DFT results

Compound, Symmetry, Case, Theory, Remark, Result, measured
TiMo3S6Se2, #25, -, GFN1-xTB (tight binding), doubtful: it relaxed to a cell whose proportions differ from the given one's by over 8%, density of states within about 0.4 eV of the Fermi level 0.507 states/eV per atom, -
TiGeO4, #12, "(110) surface plane, 3.5 Å slab", HISS, -, calculated smallest direct gap 5.607 eV, -
RhCo, -, "(110) slab, approximately 9 Å thick, {100} in cubic notation", HISS, -, calculated band gap 0.00 eV, -
TiTaSb, I4/mmm, "neutral Ta-on-Ti antisite, 30-atom cell", r2SCAN meta-GGA, -, mean outward shift of the defect site's first shell of neighbours 0.016 Å; largest shift of a host atom 0.037 Å, -
Ba2Pd3AgIn4, #21, "neutral Ba vacancy, 30-atom supercell", DFT (PBEsol), -, density of states within about 0.4 eV of the Fermi level 0.567 states/eV per atom, -
VMo2B2, #127, "(101) surface plane, 9.6 Å slab", MS-B86bl, doubtful: it includes the strain energy of another functional's geometry, surface energy 3.61 J/m2, -
LaIn2ScO6, P1, -, r2SCAN meta-GGA, -, formation energy -2.77 eV/atom, -
CdSn2As2, R-3m, "Mg substituting for Cd, 14.3% Mg", DFT (PBEsol), -, density of states within about 0.4 eV of the Fermi level 0.308 states/eV per atom, -
YTiPt6, #123, "neutral Pt vacancy (next to 8 Pt, 2 Ti and 2 Y), 32-atom supercell", MS-B86bl, -, density of states within about 0.4 eV of the Fermi level 0.460 states/eV per atom, -
Fe5GaAl2, #139, -, PBEsol+DMFT, -, largest lasting moment of a d shell in the paramagnet 2.156 μB; largest instantaneous moment of a d shell 2.494 μB, -
GdNiAl, P-62m, "(10-10) surface, 11.8 Å film", DFT (PBEsol), -, work function 3.00 eV, -
Na2PdNiO4, #10, "Cu substituting for Pd, x_Cu = 25%", HSE06 hybrid DFT, -, density of states within about 0.4 eV of the Fermi level 0.056 states/eV per atom; spin polarisation near the Fermi level 99.95 %; net spin moment of the cell 9 μB; largest spin moment on one atom 1.620 μB, -
Co2PtNi3Al6, #10, "(100) surface plane, 6.1 Å slab", HSE06 hybrid DFT, doubtful: it includes the strain energy of another functional's geometry, surface energy 1.88 J/m2, -
InGaAs2, Amm2, -, HSE06 hybrid DFT, -, calculated band gap 0.00 eV, "Ga0.5In0.5As (alloy, F-43m): band gap = 0.72 eV (polycrystal, 300 K, direct, n = 5e16 to 2.5e18 cm-3, photoconductivity)"
Ru6Ta3Mo3Ni4, Fmm2, -, r2SCAN meta-GGA, -, volume 14.0 Å³/atom, -
HfZr3CN3, #99, "neutral Zr antisite on the Hf site, 32-atom supercell", r2SCAN meta-GGA, -, mean outward shift of the defect site's first shell of neighbours 0.032 Å; largest shift of a host atom 0.037 Å, -
ZrW2MoN2, #99, "B substituting for N (next to 1 Mo and 5 W), x_B = 6.25%", HSE06 hybrid DFT, -, density of states within about 0.4 eV of the Fermi level 0.414 states/eV per atom, -
EuIrSn2, Cmcm, "(001) surface, 15.0 Å film", HISS, doubtful: it includes the strain energy of another functional's geometry, surface energy 1.04 J/m2, -
La3Co2Ni4, #12, -, DFT (PBEsol), -, calculated band gap 0.00 eV, -
Ga4Al3P7, #44, "In substituting for Ga (site 2 of 2), 1 out of 8", HSE06 hybrid DFT, doubtful: it includes the strain energy of another functional's geometry, substitution energy 0.49 eV, -
Hf4InTe8, R-3m, "neutral In vacancy, 52-atom cell, from the pure elements", DFT (PBEsol), -, formation energy -0.09 eV, -
BaIrO3, P63mc, -, DFT (PBEsol), -, density of states within about 0.4 eV of the Fermi level 0.453 states/eV per atom, -
CaLa3Fe4O12, #6, -, PBEsol+DMFT, -, largest lasting moment of a d shell in the paramagnet 4.416 μB; largest instantaneous moment of a d shell 4.482 μB, -
gallium(III) arsenide, -, "vanadium substituting for Ga, 1 out of 16", evGW0@r2SCAN, -, calculated widest gap near the Fermi level 0.982 eV; calculated gap between filled and empty levels 0.982 eV, "undoped GaAs (cubic, F-43m): band gap = 1.42 eV (direct)"